First-principles data

LAK ΔSCF on r2SCAN geometries run on low-density amorphous InGaZnO4 (5.53 g/cm³), Ga atom (with a share of the trapped electrons; neighbours O at 1.87, 1.87 and 1.88 Å; nearest metal In at 2.60 Å; 3.42 Å from the defect) at interstitial H (charge -1; as a hydroxyl; nearest metals Zn at 2.3 Å, In at 2.6 Å, Zn at 2.9 Å, In at 2.9 Å and Ga at 2.9 Å) (remark: not checked against measurements; a learned potential made the glass; metals trap two of the electrons, and in HSE06 such forms are almost never as stable as charge +1; without the cell's charged background, about 0.2 eV higher per unit of positive charge) finished: gallium 2p core-level binding energy minus its mean value in the film without defects = -0.33 eV